Calculated properties

Compound  Case  Theory  Remark  log10(r_net / s⁻¹) per site at 150 °C, competing reactions neglected  log10(r_net / s⁻¹) per site at 250 °C, competing reactions neglected  log10(r_net / s⁻¹) per site at 350 °C, competing reactions neglected
Cu(111) (clean surface)  reaction CoCp2 → Co(C5H5)* + C5H5* (CoCp2 = bis(cyclopentadienyl)cobalt) at a full inhibitor layer of butanethiol (bound by BuSH → C4H9S* + ½ H2; 6.1 per nm²), less one molecule per cell,, 1.48 nm² slab cell, gas phase at 10 Pa  transition-state theory on optB88-vdW//r2SCAN+rVV10  not checked against measurements; a surface atom is drawn up, over an unknown barrier; from a constrained structure, not a true saddle; the final products' energy is unknown; with estimated vibrations  -37.3  -30.1  -25.2